{"formula": "monoclinic HfO2", "sg": "P21/c", "case": "S on O's site next to a vacancy of O, charge +1, spin 1/2, on the O site with 3 Hf at a mean 2.08 Å and the O site with 3 Hf at a mean 2.08 Å, about C1 symmetry, nucleus: Hf with 5 O at 2.07 to 2.16 Å and 1 S at 2.37 Å, 3.56 Å from the atom with the most spin", "xc": "DD-PBE0 on HSE06 geometries", "Voronoi atomic spin population ρ [electrons]": 0.123}